Simulation summary

Q: What does r²SCAN+U give for CaVO2 in R-3m?
A: The elastic modulus c11 is 274 GPa, the elastic modulus c12 is 80.9 GPa, the elastic modulus c13 is 92.5 GPa, the elastic modulus c33 is 251 GPa, the elastic modulus c44 is 116 GPa and the elastic modulus c14 is 27.7 GPa.

Q: What does r2SCAN give for hexagonal CaRh3Sn2 in P6mm?
A: The elastic modulus c11 is 180 GPa, the elastic modulus c12 is 64.0 GPa, the elastic modulus c13 is 88.6 GPa, the elastic modulus c33 is 242 GPa and the elastic modulus c44 is 66.7 GPa.

Q: What does r2SCAN give for orthorhombic NiPt in Pmma?
A: The elastic modulus c44 is 102 GPa, the elastic modulus c55 is 8.2 GPa and the elastic modulus c66 is 93.0 GPa.

Q: What does r²SCAN+rVV10 give for orthorhombic C6H6AgClO4 in Cmcm?
A: The elastic modulus c44 is 15.8 GPa, the elastic modulus c55 is 14.0 GPa and the elastic modulus c66 is 3.8 GPa.

Q: What does r²SCAN+rVV10 give for orthorhombic ordered SnTe0.5S0.5 in Pmc2_1?
A: The elastic modulus c44 is 16.9 GPa, the elastic modulus c55 is 16.1 GPa and the elastic modulus c66 is 36.1 GPa.

Q: What does r2SCAN give for AgZn6Al5 in C2/m?
A: The elastic modulus c46 is -15.1 GPa.

Task: estimate the r2SCAN result for orthorhombic Mg2RhIn3 in Pmma.
Answer: elastic modulus c44 24.1 GPa, elastic modulus c55 16.9 GPa and elastic modulus c66 43.1 GPa

Task: estimate the r²SCAN+rVV10 result for triclinic C10H15CaNO9P2 in P-1.
Answer: elastic modulus c44 4.1 GPa, elastic modulus c55 26.6 GPa, elastic modulus c66 9.7 GPa, elastic modulus c14 -2.7 GPa, elastic modulus c15 15.1 GPa and elastic modulus c16 -3.1 GPa